First-principles data

compound; space group; method; result; expt.
barium sulphate; I4₁/amd; DFT (PBE); enthalpy of formation -2.17 eV/atom; BaSO4 (Pnma): formation enthalpy -1464.4 kJ/mol (298 K)
barium thorium titanium oxide (Ba₂ThTiO₆); Fm3̄m; r²SCANh; mean atomic volume 15.4 Å³ per atom; -